compound	space group	method	result	measured
YNiPtSnSi	P4/nmm	DFT (r2SCAN)	calculated density 8.99 g/cm^3; cohesion energy 5.33 eV atom⁻¹; total density of states (TDOS) at EF 0.534 per eV per atom	-
Cu2O	Pn-3m	r2SCAN+rVV10	calculated density 6.28 g/cm^3; cohesion energy 4.19 eV atom⁻¹	density 6.14 g/cm³ (cuprite, from specific gravity), cohesive energy 3.77 eV per atom (heats of formation)
Mg3V2O8	R-3m	DFT (r2SCAN)	calculated density 3.53 g/cm^3; ΔE vs. competing phases 19 meV atom⁻¹; cohesion energy 5.68 eV atom⁻¹	Mg3V2O8 (orthorhombic, Cmce): density 3.473 g/cm³ (calculated from X-ray cell)
LiReO₄	F-43m	DFT-PBE	calculated density 2.75 g/cm^3; ΔE vs. competing phases -193 meV atom⁻¹; cohesion energy 5.59 eV atom⁻¹	LiReO4 (P-1): density 4.81 g/cm³
CoMnS₂	Pmc2₁	r2SCAN+rVV10	calculated density 3.82 g/cm^3; ΔE vs. competing phases 26 meV atom⁻¹; cohesion energy 4.42 eV atom⁻¹	-
In₂ZrF₆	P-3m1	DFT-PBE	calculated density 3.24 g/cm^3; cohesion energy 4.83 eV atom⁻¹	-
FeOCl	Pmmn	r2SCAN+rVV10	calculated density 3.68 g/cm^3; ΔE vs. competing phases 7 meV atom⁻¹; cohesion energy 4.50 eV atom⁻¹	density 3.606 g/cm³ (single crystal, X-ray density)
Mg₃Si₂O₅(OH)₄	P31m	r2SCAN+D3	calculated density 2.63 g/cm^3; ΔE vs. competing phases -11 meV atom⁻¹	density 2.55 g/cm³ (lizardite)
La₂AlGe₂	Cmcm	DFT (r2SCAN)	calculated density 5.93 g/cm^3; ΔE vs. competing phases 54 meV atom⁻¹; cohesion energy 4.65 eV atom⁻¹; total density of states (TDOS) at EF 0.43 per eV per atom	-
rock-salt CoO	-	r2SCAN+U	calculated density 6.43 g/cm^3; ΔE vs. competing phases -86 meV atom⁻¹	density 6.438 g/cm³ (298 K)
ReFe₃Si₂	P-3m1	DFT (r2SCAN)	calculated density 9.59 g/cm^3; cohesion energy 5.32 eV atom⁻¹; total density of states (TDOS) at EF 0.585 per eV per atom	-
MnH₂	P-3m1	r2SCAN+rVV10	calculated density 3.80 g/cm^3; cohesion energy 2.70 eV atom⁻¹; total density of states (TDOS) at EF 0.179 per eV per atom	-
YbHf₂O₄S	Cmcm	DFT (r2SCAN)	calculated density 9.48 g/cm^3; ΔE vs. competing phases 88 meV atom⁻¹; cohesion energy 7.01 eV atom⁻¹	-
TaMn₄Fe₃	P-3m1	DFT (r2SCAN)	calculated density 8.76 g/cm^3; cohesion energy 4.30 eV atom⁻¹; total density of states (TDOS) at EF 0.75 per eV per atom	-
LuY₃H₆	F-43m	DFT (r2SCAN)	calculated density 5.45 g/cm^3; ΔE vs. competing phases 61 meV atom⁻¹; cohesion energy 3.73 eV atom⁻¹; total density of states (TDOS) at EF 0.27 per eV per atom	-
CoRuO₄	I4₁md	r2SCAN+U	calculated density 6.46 g/cm^3; ΔE vs. competing phases 35 meV atom⁻¹; total density of states (TDOS) at EF 0.41 per eV per atom	-